DFT results

Crystal	Symmetry	System	Method	Remark	Result
O vacancy with 2 added F atoms near the amorphous Al2O3/amorphous In3GaZn2O8 interface	-	2.6 Å from interface 1 on the amorphous In3GaZn2O8 side	r2SCAN	one site in one model; the defect moves or rebonds away from this site; a lower structure may be missing; not checked against measurements	E_bind (>0 if bound) with respect to 2 separate F_i at 5.9 Å inside a-In3GaZn2O8, EF at the a-In3GaZn2O8 valence-band maximum 1.93 eV; binding energy (positive if bound) relative to 2 separate atoms of interstitial F 5.9 Å into the amorphous In3GaZn2O8, Fermi level at mid-gap of amorphous In3GaZn2O8 1.93 eV; binding energy (positive if bound) relative to 2 separate atoms of interstitial F 5.9 Å into the amorphous In3GaZn2O8, Fermi level at the CBM of amorphous In3GaZn2O8 1.93 eV
OH-terminated amorphous SiO2 (4.1 OH nm⁻²)	-	tetrakis(tert-butoxo)hafnium adsorbed on a full inhibitor layer of bis(dimethylamino)dimethylsilane (bound by SiMe2(NMe2)2 + H* → SiC4H12N* + C2H7N; 2.1 per nm²), less one molecule per cell,, lateral cell area 1.45 nm², under 10 Pa of gas	transition-state theory on rev-vdW-DF2//r2SCAN+rVV10	not checked against measurements; crowded by its periodic images; one patch of a glass that a learned potential made; the reference layer relaxed to a lower form; the slab has a lower form; with estimated vibrations	log10 θeq of the intact molecule at 250 °C, neglecting reactions -9.2
pristine Cu(100)	-	ordered monolayer of the thiol C11H24S (R-SH → RS* + ½ H2, R = undecyl), areal density 5.26 nm⁻², 2-molecule supercell	optB88-vdW on rev-vdW-DF2 geometries	not checked against measurements; without the metal adatoms that real thiolates bind	ΔE_rxn per molecule (vs uncoated surface + gas, negative if favourable) -2.63 eV
perovskite SrTiO3	-	(001) film at -3% biaxial strain, space group I4cm	r2SCAN+rVV10	not checked against measurements	fractional contribution of oxygen to the valence band edge 0.96; Ti character of the CBM 0.95
monoclinic hafnia	-	N incorporated on the O sublattice, O site type: 3 × Hf at mean 2.08 Å, spin polarization 1 μB at q = +4 and 0 μB at q = +3, metastable minimum used for q = +3	r2SCAN	it has rearranged away from the named sites; one charge is never the lowest (negative U); from an extrapolated curve; such values missed their lab check	lattice relaxation energy in charge state +4, starting from the relaxed structure of charge state +3 1.61 eV; S (q = +4, from the q = +3 geometry) 49
gas-phase dissociation Hf(OEt)3⁺ → Hf(OEt)2⁺ + OEt	-	-	ωB97M-V//ωB97X-D3(BJ)	not checked against measurements; a structure keeps a stray imaginary mode	D(0 K) 5.13 eV
Ir	Fm-3m	interstitial F	PBEsol + defect scattering theory	-	residual resistivity per atomic percent in the dilute limit 5.26 μΩ cm per at.%
V_O defect in the interface region of a-HfO2 on a-SiO2	-	0.3 Å into the amorphous HfO2 from interface 1, total charge +1, reaction: H in the O vacancy → the vacancy + H on a nearby anion	HSE06	one path at one site in one model; not checked against measurements	forward activation energy 2.07 eV
isolated neutral V–La atom pair	-	lowest potential curve found, separated-atom asymptote set to zero	scalar-relativistic ωB97M-V	not checked against measurements	energy relative to the separated atoms at R = 2.2 Å -1.337 eV
zinc blende indium(III) arsenide	-	B incorporated on the As sublattice, N_defect = 1e20 cm^-3, charge state -2, free-carrier scattering omitted	HSE06 (partly with r2SCAN force constants) + T-matrix and Boltzmann transport	the same calculation in r2SCAN missed its lab check on dopants that give free carriers	⟨τph-def⁻¹⟩ at 0.5 THz (mass difference only) 0.016 ns⁻¹; ⟨τph-def⁻¹⟩ at 1 THz (mass difference only) 0.32 ns⁻¹; ⟨τph-def⁻¹⟩ at 1.5 THz (mass difference only) 3.2 ns⁻¹; ⟨τph-def⁻¹⟩ at 2 THz (mass difference only) 10 ns⁻¹
Nb	Im-3m	free-standing 0.47 nm thick (110) film, 2 atomic layers, 300 K, current along [1-1-1]	RPBE on rescaled r2SCAN geometries	not checked against measurements	ballistic conductance per unit width for a Fermi level shift of -0.2 eV 9.43 G₀/nm; ballistic conductance per unit width for a Fermi level shift of -0.1 eV 9.91 G₀/nm; ballistic conductance per unit width for a Fermi level shift of +0.1 eV 9.63 G₀/nm; ballistic conductance per unit width for a Fermi level shift of +0.2 eV 9.57 G₀/nm
an isolated pair of neutral B and Na atoms	-	lowest electronic state found, relative to the separate atoms	scalar-relativistic LDA	not checked against measurements	energy relative to the separated atoms at R = 1.2 Å 7.943 eV; energy relative to the separated atoms at R = 1.3 Å 5.638 eV; energy relative to the separated atoms at R = 1.4 Å 3.876 eV; energy relative to the separated atoms at R = 1.5 Å 2.517 eV; energy relative to the separated atoms at R = 1.6 Å 1.484 eV; energy relative to the separated atoms at R = 1.8 Å 0.180 eV
hydroxylated rutile SnO2(110), with 4.7 terminal OH and 4.7 bridging OH per nm², after adsorbing 4.7 HCl per nm²	-	removal of one surface atom as H2O(g), 1.29 nm² surface cell	HSE06//r2SCAN+rVV10	not checked against measurements; an upper bound; sensitive to the slab's thickness	minimum removal energy over the sites sampled, any ligands coming from the surface 0.74 eV
aqueous conversion of [Cu(NH2OH)(H2O)5]²⁺ (octahedral, doublet, ligand bound by 1 amine N, protonated at O on N) to [Cu(NH2OH)(H2O)4]²⁺ (square pyramidal, doublet, ligand bound by 1 amine N, protonated at O on N)	-	balanced by liquid water; ligand, in any protonation state: hydroxylamine	PBE0-D3(BJ)/SMD//B3LYP-D4 with no outer waters	not checked against measurements	standard Gibbs energy change (ΔG°, 25 °C) 6.6 kJ mol⁻¹
substrate-free Hf0.5Zr0.5O2 film 6 cation layers thick, cut parallel to the (010) plane of the non-polar Pbcn crystal	-	4.9 x 5.7 x 5.2 Å reference cell for hkl, interleaved Hf and Zr planes, top and bottom surfaces each with 1 H2O adsorbed per 26 Å² cell	r2SCAN+rVV10	not checked against measurements; it may have no barrier to the lower form; sensitive to the arrangement of H; only metastable	mean Bader charge of the cations in cation layer 1 from the higher-vacuum-level face 2.64 e; mean Bader charge of the cations in cation layer 2 from the higher-vacuum-level face 2.68 e; mean Bader charge of the cations in cation layer 3 from the higher-vacuum-level face 2.68 e; mean Bader charge of the cations in cation layer 4 from the higher-vacuum-level face 2.68 e; mean Bader charge of the cations in cation layer 5 from the higher-vacuum-level face 2.67 e; mean Bader charge of the cations in cation layer 6 from the higher-vacuum-level face 2.64 e
subsurface F_i in Mo(110)	-	least tightly bound of 3 adsorbed F per cell (5.3 per nm²), incorporated at its most favorable site 2.15 to 4.3 Å into the slab, with the others kept on the surface	rev-vdW-DF2	-	F vibrational frequency (lowest of three modes, frozen lattice) 354 1/cm; median of the three fluorine vibration frequencies in the rigid-lattice approximation 508 1/cm; F local vibrational mode (LVM) frequency, highest of three, host frozen 531 1/cm
the reaction Ti(HCl)(NH2)* → Ti(NH2)* + HCl* on N/Ti-terminated TiN(100)	-	-	rev-vdW-DF2	freeing the products takes more than this barrier; a reactant or product has no intact minimum	breaking Ti-Cl bond distance at the TS 3.60 Å; ν_imag of the transition state (magnitude, slab frozen) 43 1/cm; net atomic Bader charges summed over the adsorbate in the transition state 0.22 e; ZPVE correction to the forward barrier height 0.08 eV
zinc-blende InP	F-43m	interstitial Ni, neutral, 1e20 defects/cm³	r2SCAN + T-matrix and Boltzmann transport	this method missed its lab check	lattice thermal conductivity κL at 300 K with the defect modeled as a massless force-constant perturbation 29.5 W m-1 K-1
amorphous HfO2/amorphous InGaZn4O7 heterostructure	-	model's 2 Ga atoms bonded to five O in the amorphous InGaZn4O7 in a stack	PBEsol on HSE06 geometries	atoms' shifts narrowly missed their lab check; one small model of the interface	average initial-state binding-energy shift ΔEB of the Ga 2p level from its mean in the interior of the amorphous InGaZn4O7 -0.23 eV; lowest initial-state shift ΔEB of the Ga 2p level relative to its mean in the interior of the amorphous InGaZn4O7 -0.39 eV; highest Ga 2p core-level BE shift excluding final-state effects, referenced to the mean line inside the amorphous InGaZn4O7 -0.08 eV
amorphous Ta2O5 between TiN(001) electrodes with 5.2 more O per nm²	-	O atom (bonded to 2 Ta at 1.83 to 2.02 Å with an angle of 139°; 4.0 Å into the amorphous Ta2O5 from the electrode's outer plane) in a stack	r2SCAN ΔSCF	atoms' shifts narrowly missed their lab check; one small model of the interface; the shift's zero is unsure by a few tenths of an eV	O 1s XPS chemical shift referenced to the average binding energy of amorphous Ta2O5 sites 3 to 5.5 Å from the metal 0.33 eV
AlN(0001) fully covered by NH2 and NH3 in a 3:1 ratio, one per top Al site	-	HfCl4 adsorbed, lateral cell area 1.00 nm², under 10 Pa of gas	transition-state theory on HSE06-D3(BJ)//r2SCAN+rVV10	not checked against measurements; the polar slab has an unscreened field	log10 θeq of the intact molecule at 250 °C, neglecting reactions 0.0
amorphous InGaZnO4 with a low mass density of 5.24 g cm⁻³	-	In atom (with a share of the trapped electrons; neighbours O at 2.16, 2.17, 2.32 and 2.39 Å; nearest metal Ga at 2.64 Å; 2.59 Å from the defect) at an O vacancy holding one H (charge -1; as H on metal; the missing O was bonded to 2 Ga and 1 Zn; nearest metals Ga at 2.0 Å, Ga at 2.2 Å, In at 2.6 Å, Zn at 2.6 Å and Ga at 3.3 Å)	HSE06 on r2SCAN geometries	such values missed their lab check, which had only other elements; a learned potential made the glass; it may ionize in a larger cell; metals trap two of the electrons, and in HSE06 such forms are almost never as stable as charge +1	¹¹⁵In quadrupolar coupling constant C_Q -271 MHz; asymmetry parameter η of the electric field gradient tensor 0.61
interstitial H near the interface of HfO2/SiO2 on Si(001)	-	1.0 Å into the Si from interface 1, the upper (001) face of Si against SiO2, bonded to 2 Si at charge +1, bonded to 1 Si at charge -1, Fermi level at the VBM of Si, against H2 molecules	r2SCAN	one site in one model; probably a metastable form; not checked against measurements	defect formation energy E_f for q = 0 1.51 eV
a-InZnO (In:Zn = 1:1)	-	In atom (neighbours O at 2.06, 2.16, 2.27 and 2.36 Å; H at 1.83 and 2.04 Å; nearest metal Zn at 3.38 Å; 1.83 Å from the defect) at an O vacancy holding two H (charge 0; as two H on metals; the missing O was bonded to 4 In; nearest metals In at 2.1 Å, In at 2.1 Å, In at 2.3 Å, In at 2.5 Å and In at 3.5 Å)	HSE06 ΔSCF on r2SCAN geometries	not checked against measurements; a learned potential made the glass; includes a lasting rearrangement of the glass	In 3d XPS binding energy shift vs. the mean over In atoms in the defect-free film -0.05 eV
alpha-Si3N4	P31c	Al on Si's site, on the 6c site with 4 N neighbours at a mean 1.73 Å	DD-RSH-CAM	a lower state may be missing; this method missed its lab check	acceptor ionization energy (0/1−) 1.40 eV; (0/1−) thermodynamic transition level below the conduction band edge 5.85 eV
W–O bond-breaking reaction of the WO3 model cluster WO2(OH)-OWO2OH with HO2⁻ (O–O bond retained) in water	-	3 additional explicit H₂O, etchant at 1 mol L⁻¹, path starting with binding of the new group at the metal center	PBE0-D3(BJ)/SMD//B3LYP-D4	this method missed its lab check; the change with temperature is unreliable; rough, as its top isn't a saddle; the metal has fewer neighbors than in many solids, so may react far more easily than its film; the metal may hold too few waters; ωB97M-V's barriers on metals are below measured ones; forms with a further bridge, which can be much lower, were left out	log₁₀(k_TST/s⁻¹) per bond (80 °C, [etchant] = 1 M) 7.1
NiAs-type nickel antimonide	-	orientation-averaged, single crystal, diffuse surface scattering (p = 0)	RPBE + a Boltzmann size-effect model	not checked against measurements; its bulk resistivity comes from a calculation that missed its lab check	resistivity of a 5 nm wide square wire at 295 K 30.6 μΩ·cm; resistivity of a 10 nm wide square wire at 295 K 20.6 μΩ·cm; resistivity of a 20 nm wide square wire at 295 K 15.5 μΩ·cm; resistivity of a 50 nm wide square wire at 295 K 12.6 μΩ·cm
free-standing ZrO2 slab (parent phase: antipolar orthorhombic Pbca, orientation: (100), cation layers: 6)	-	indexed with a = 10.1 Å, b = 5.3 Å, c = 5.1 Å, (2×1) surface cell, unpassivated	one-shot HSE06 on r2SCAN+rVV10 orbitals and geometries	not checked against measurements; the k-mesh can miss a band edge	ionisation potential averaged over the two faces 8.66 eV; electron affinity averaged over both surfaces 3.45 eV; theoretical band gap (counting any surface states) 5.22 eV
gaseous HfBr3	-	name: hafnium tribromide	ωB97M-V//ωB97X-D3(BJ)	not checked against measurements	vertical ionization energy 7.84 eV; adiabatic IP 7.61 eV; vertical electron affinity (VEA) 1.34 eV; EA_ad 1.38 eV; first VDE of the corresponding monoanion 1.48 eV
SiClF3 adsorbed on Ni-terminated δ-Ni2Si(100) (axes b < a < c)	-	-	detailed balance with unit sticking on r2SCAN+rVV10//rev-vdW-DF2	the same calculation in rev-vdW-DF2 missed its lab check on binding energies	log10(k_des/s⁻¹) at 200 °C 9.5; log10(k_des/s⁻¹) at 300 °C 10.6; log10(k_des/s⁻¹) at 400 °C 11.2
gas-phase reaction InMe2(NSi2H6) → InMe2 + NSi2H6	-	NSi2H6: disilylamido	ωB97M(2)//PBE0-D3(BJ)	not checked against measurements	BDE_298 371.3 kJ mol⁻¹
AlI3* + ScI3* → AlI4* + ScI2* on Al3Sc(111) (Al/Sc termination)	-	-	harmonic transition-state theory on rev-vdW-DF2	this method missed its lab check on barriers; the barrier may be too low, as DFT didn't follow the whole path; only an estimate, as no saddle converged	base-10 logarithm of the per-site forward rate constant in s⁻¹ at 200 °C and unit coverages -5.3; base-10 logarithm of the per-site forward rate constant in s⁻¹ at 300 °C and unit coverages -2.1; base-10 logarithm of the per-site forward rate constant in s⁻¹ at 400 °C and unit coverages 0.2